bare β-Ga2O3(010), Cl atom (in BCl2; bonded to B, and to Ga of the surface) of reacted BCl3 (split into BCl2 (on Ga and O) and Cl (on Ga)), coverage 0.73 per nm² by r2SCAN+rVV10 (remark: the surface is metastable, as it has a lower form; other products may be lower) -> internuclear distance of the chlorine-boron bond 1.99 angstrom, Cl(adsorbate)-Ga(surface) bond distance 2.35 angstrom, vertical offset Δz from the highest non-H atom of the pre-adsorption surface 1.7 angstrom